DFT results

LuY in P$\bar{6}$m2, SL with (m, n) = (1, 1) / r²SCAN-L (remark: doubtful: it includes the strain energy of another functional's geometry) / ΔE$_{f}$: 0.01 eV atom⁻¹
Pt$_{3}$RuZn in P2/m, SL with (m, n) = (1, 1) / SevenNet-0 (machine-learned potential) / ΔE$_{f}$: -0.07 eV atom⁻¹
Pt$_{3}$TaMg$_{2}$ in P4/mmm / r²SCAN+SOC (remark: doubtful: it includes the strain energy of another functional's geometry) / ΔE$_{f}$: -0.79 eV atom⁻¹
SnIn$_{2}$LiSr in I4mm / r²SCAN+SOC / ΔE$_{f}$: -0.49 eV atom⁻¹
Y$_{2}$SeSF$_{2}$ in P2/m, SL with (m, n) = (1, 1) / PBEsol / ΔE$_{f}$: -2.92 eV atom⁻¹
MgIrRuCoC in Pmmm, 1 + 1 superlattice / MACE-MPA-0 (machine-learned potential) / ΔE$_{f}$: -0.07 eV atom⁻¹
A15 PtV$_{3}$ / PET-OMAD-S (machine-learned potential) / ΔE$_{f}$: -0.45 eV atom⁻¹
CsCl-type AlRu / PBEsol / ΔE$_{f}$: -0.62 eV atom⁻¹ [measured: formation enthalpy -120 kJ/mol]
Ca2MgBeSb2H2 in P3m1, 1 + 1 superlattice / BLYP (remark: doubtful: it includes the strain energy of another functional's geometry) / ΔE$_{f}$: -0.57 eV atom⁻¹
Al$_{2}$SbAs in Cmmm, SL with (m, n) = (1, 1) / r²SCAN+D4 / ΔE$_{f}$: -0.32 eV atom⁻¹
A15 Ta$_{3}$Ge in Pm$\bar{3}$n / r²SCAN / ΔE$_{f}$: -0.18 eV atom⁻¹
Al2AsP in P-6m2, 3 + 3 superlattice / PET-MAD-S 1.6 (machine-learned potential) / ΔE$_{f}$: -0.36 eV atom⁻¹
V4AlInC2 in P-3m1, 2 + 2 superlattice / r²SCAN / ΔE$_{f}$: -0.53 eV atom⁻¹
Co$_{2}$Cr$_{2}$SiGe in P$\bar{6}$m2, SL with (m, n) = (3, 3) / PBEsol / ΔE$_{f}$: -0.24 eV atom⁻¹
GaInPt$_{2}$Si$_{2}$ in P$\bar{4}$m2, SL with (m, n) = (1, 1) / HSE06 (remark: doubtful: it includes the strain energy of another functional's geometry) / ΔE$_{f}$: -0.59 eV atom⁻¹
Mg$_{2}$C$_{3}$ in C2/m / RPA@r²SCAN / ΔE$_{f}$: 0.08 eV atom⁻¹ [measured: Mg2C3 (Pnnm): formation enthalpy 80 kJ/mol (298 K)]